Calculated properties

| Compound | Space group | System | Method | Remark | Result |
|---|---|---|---|---|---|
| Br2 on Ru(0001)-(1×1)-H with H in fcc hollow sites | - | adsorbed without dissociation, 0.99/nm² | r2SCAN+rVV10 | at best metastable, as a reacted form is lower in r2SCAN+rVV10 | surface deformation energy 0.01 eV; deformation energy of the adsorbate 0.05 eV; adsorbate-surface interaction energy relative to the deformed fragments -0.50 eV; E_ads,nl (nonlocal dispersion part of the adsorption energy) -0.21 eV; adsorption-induced change in zero-point energy 0.00 eV; highest harmonic vibrational frequency of the adsorbate 235 cm-1 |
| YAG (Y3Al5O12) | Ia-3d | In on Y's site | r2SCAN with HSE06 band edges + a polaron self-interaction correction | - | 0–0 transition energy for electron capture starting from charge state +1 5.31 eV; Franck–Condon relaxation energy on electron trapping by the +1 charge state 1.48 eV; average phonon energy ⟨ħω⟩ for electron trapping at a defect of charge +1 63 meV; Huang–Rhys factor S (lower bound, electron capture, q = +1) 23.4; classical NMP barrier (e⁻ capture, initial charge state +1) 2.47 eV; emission linewidth at room temperature for electron capture by the +1 charge state 0.79 eV |
| indium phosphide InP | - | N_P–O_P complex, charge 0, Cs symmetry, local vibrational mode: the 4th highest of 6 | r2SCAN | - | fraction of the mode's kinetic energy localized on the defect's O atom 0.86; fraction of the mode's kinetic energy localized on the defect's N atom 0.06; fractional contribution to the kinetic energy of the mode from one indium atom located 2.20 Å from the defect oxygen 0.02; angle between ⟨111⟩ and the displacement of the defect O atom 19 degrees |
| gas-phase abstraction Pt(CH3)2(cod) + CH3 → Pt(cyclo[CH2CH2CHCHCH2CHCHCH])(CH3)2 + CH4 | - | cod: 1,5-cyclooctadiene | ωB97X-D3(BJ) | - | S(TS) − S(separated reactants) at 298 K and 1 bar on the doublet spin surface -128.2 J/(mol K); change in zero-point energy on going from the free reactants to the doublet transition state -3.6 kJ mol⁻¹ |
| amorphous SiO2 with a methylated surface, used as a model of SiOCH, having 2.8 Si-CH3 and 1.4 OH per square nanometer | - | (1-ethyl-1,4-cyclohexadiene)(ethylbenzene)ruthenium adsorbed on a full inhibitor layer of bis(dimethylamino)dimethylsilane (bound by SiMe2(NMe2)2 + H* → SiC4H12N* + C2H7N; 0.7 per nm²), 1.45 nm² supercell | rev-vdW-DF2//r2SCAN+rVV10 | not checked against measurements; one patch of a glass that a learned potential made; the slab may have a lower form | E_ads of the molecule (negative = bound) -0.65 eV |
| isolated neutral Lu–Ir diatomic system | - | lowest-energy state found, zero impact parameter, as a function of c.m. collision energy | scalar-relativistic Hartree-Fock | not checked against measurements; lacks spin-orbit coupling, which matters here | turning-point distance for a collision energy of 1 eV 1.977 Å; turning-point distance for a collision energy of 3 eV 1.833 Å; turning-point distance for a collision energy of 10 eV 1.638 Å; turning-point distance for a collision energy of 30 eV 1.437 Å; turning-point distance for a collision energy of 100 eV 1.199 Å |
| gaseous V(SH)2 | - | name: bis(sulfanyl)vanadium | PBE0-D3(BJ)//ωB97X-D3(BJ) | not checked against measurements | VIE 8.54 eV; AIE 7.95 eV; vertical electron affinity 1.65 eV; adiabatic electron affinity Eea 1.71 eV; anion VDE 1.80 eV |
| L12 LaSn3 | - | single-crystalline, (111) top surface, I ∥ [10-1], specularity parameter p = 0 at all surfaces | r2SCAN + a Boltzmann size-effect model | not checked against measurements; its bulk resistivity comes from a calculation that missed its lab check; the lattice has imaginary phonons at 295 K in one or more functionals | film resistivity ρ at t = 5 nm, T = 295 K 35.2 μΩ-cm; film resistivity ρ at t = 10 nm, T = 295 K 30.9 μΩ-cm; film resistivity ρ at t = 20 nm, T = 295 K 28.8 μΩ-cm |
| rutile TiO2 with 1 Ba for Ti and 2 interstitial H in 16 formula units | - | lowest arrangement found, stress-free, space group P1 | HSE06 on r2SCAN+rVV10 geometries | not checked against measurements; the rutile cell is partly reconstructed; the rutile cell can't hold a distortion that may lower it | calculated VBM–CBM gap 3.70 eV |
| non-crystalline Ta2O5 with 4.7 OH groups per square nanometre and Ru(CO)3(tmm·H) grafted onto O by reaction of Ru(tmm)(CO)3 with a surface O-H group | - | reaction Ru(CO)3(tmm·H)* + H2 → RuH(CO)3* + tmm·H2, 1.27 nm² periodic slab, gas held at 10 Pa | transition-state theory on HSE06-D3(BJ)//r2SCAN+rVV10 | not checked against measurements; one patch of a glass that a learned potential made; the slab has a lower form; with estimated vibrations | log10 of the first-order rate constant for reaction of the adsorbed species, in s⁻¹, at 250 °C -2.3 |
| Ir | Fm-3m, no. 225 | [11-2] shear on (111) at fixed hydrostatic p = 8 GPa, other σij relaxed, σ and ε taken with respect to the unsheared state at p | r2SCAN | - | lowest phonon frequency at 7% shear strain (small-supercell wavevectors, translational modes excluded, negative if imaginary) 2.41 THz; lowest phonon frequency at 10.5% shear strain (small-supercell wavevectors, translational modes excluded, negative if imaginary) 1.03 THz |
| aluminum arsenide AlAs | - | As_Al, global-minimum configuration found for each charge state | DD-r2SCAN | not checked against measurements | elastic dipole P at charge 0, with Pij = P δij (positive for expansion of the host) 4.3 eV |
| polar o-ZrO2 co-doped with cation-site Al (12.5%) and anion-site F (6.25%) | - | no applied stress, random alloy modelled by one Zr28Al4O60F4 SQS, single-domain, axis convention: 1 the longest axis, 3 parallel to P on the fluorite-referenced branch | r2SCAN+rVV10 | not checked against measurements; the polar phase is strongly distorted; a more distorted form of the stress-free polar phase is lower | e33 -2.47 C/m2; e31 -2.05 C/m2; e32 -1.75 C/m2; e15 -0.36 C/m2; e24 0.71 C/m2 |
| gas-phase EI fragmentation pathway Zr(OH)3 + e⁻ → [Zr(OH)2]⁺ + OH + 2e⁻ | - | - | PBE0-D3(BJ)//ωB97X-D3(BJ) | not checked against measurements | thermochemical reaction threshold ΔE(0 K) 11.67 eV |
| gaseous IrH2Cl | - | name: chlorodihydridoiridium | ωB97X-D3(BJ) | - | centre-to-ligand Ir–H distance 1.531 Å; distance between Ir and Cl 2.184 Å; Cl–Ir–H angle 101 degrees; ∠H–Ir–H 88 degrees |
| polar Pca2₁ phase of ZrO2 with 6.25 cat.% Ti | - | single-domain (111) epitaxial film at -1% in-plane biaxial strain, single Zr30Ti2O64 SQS, 1 ∥ long axis, 3 ∥ polarization defined relative to the fluorite phase | LDA | not checked against measurements | elastic stiffness coefficient c11 (Voigt notation) 416 GPa; elastic stiffness coefficient c22 (Voigt notation) 394 GPa; elastic stiffness coefficient c33 (Voigt notation) 366 GPa; elastic stiffness coefficient c23 (Voigt notation) 132 GPa; elastic stiffness coefficient c13 (Voigt notation) 131 GPa; elastic stiffness coefficient c12 (Voigt notation) 174 GPa |
| β-Si3N4(0001) passivated by 6.0 NH2 and 6.0 NH per nm² | - | etch step (*N)2(*NH)Si(NH2) + HBr(g) → (*N)2(*NH)SiBr + NH3(g) (HBr replacing NH2), 1.50 nm² surface cell | RPBE//r2SCAN+rVV10 | r2SCAN+rVV10 missed its lab check on barriers; a higher saddle may lie on the way; the saddle covers only a later part of the step | activation energy referenced to the starting configuration of the path 1.94 eV; transition state energy with respect to the separated reactants 1.21 eV |
| Ru substituting for Pt in free-standing monolayer 1T-PtS2 | - | - | rev-vdW-DF2 | such values missed their lab check | transition level ε(1−/2−) measured from the VBM 2.33 eV; transition level ε(1−/2−) measured down from the CBM -0.57 eV; position of the -1/-2 defect transition level relative to E_vac -4.24 eV |
| non-crystalline In–Ga–Zn oxide with [In]:[Ga]:[Zn] = 2:1:1 | - | O atom (bonded to 4 In; 3.76 Å from the defect) at interstitial H (charge +1; as a hydroxyl; nearest metals Zn at 2.5 Å, In at 2.7 Å, In at 2.8 Å, In at 3.2 Å and In at 3.2 Å) | r2SCAN | not checked against measurements; a learned potential made the glass; without the cell's charged background, about 0.2 eV higher per unit of positive charge; with the core hole its sign may differ | initial-state O 1s core-level binding energy shift relative to the O average in the defect-free film 0.21 eV; change in the atom's initial-state O 1s binding energy on introducing the defect 0.20 eV |
| gaseous Al(MeCp) | - | name: (methylcyclopentadienyl)aluminium | ωB97X-D3(BJ) | - | shortest Al–C bond length (central atom to ligand) 2.317 Å; longest Al–C distance from the central atom to a ligand 2.333 Å |
| gaseous MnF3⁻ | - | sextet, anion of: manganese trifluoride | ωB97X-D3(BJ) | - | zero-point energy EZP 0.116 eV |
| indium gallium oxide (amorphous, 1 In per 1 Ga) | - | O atom (bonded to 2 In and 1 Ga; 2.91 Å from the defect) at an O vacancy holding two H (charge 0; as two H on metals; the missing O was bonded to 1 In and 2 Ga; nearest metals Ga at 1.9 Å, Ga at 2.0 Å, In at 2.2 Å, In at 3.5 Å and Ga at 3.7 Å) | HSE06 on r2SCAN geometries | such values missed their lab check; a learned potential made the glass | ¹⁷O quadrupole coupling constant (C_Q) 4.01 MHz |
| a-InGaZnO4 | - | Zn atom (bonded to 4 O; to 5 O without the defect; 2.10 Å from the defect) at an O vacancy (charge 0; the missing O was bonded to 1 In and 3 Zn; nearest metals In at 1.5 Å, Zn at 2.0 Å, Zn at 2.1 Å, Zn at 2.2 Å and Ga at 3.9 Å) | r2SCAN | such values missed their lab check; a learned potential made the glass | nuclear quadrupole coupling constant C_Q of ⁶⁷Zn -15.7 MHz; ηQ 0.46 |
| gallium zinc oxide (amorphous, 5 Ga per 1 Zn) | - | Ga atom (neighbours O at 1.82, 1.86, 1.90 and 1.99 Å; nearest metal Ga at 2.93 Å; 1.94 Å from the defect) at an O vacancy (charge +1; the missing O was bonded to 3 Ga; nearest metals Ga at 1.8 Å, Ga at 1.9 Å, Ga at 2.9 Å, Zn at 3.7 Å and Ga at 3.7 Å) | r2SCAN | a learned potential made the glass; this form is never the stable one in HSE06 | local s spin magnetization inside the PAW sphere 0.011 electrons; p-projected spin density integrated over the atomic PAW sphere 0.013 electrons; d spin density integrated over the atom's PAW sphere 0.008 electrons |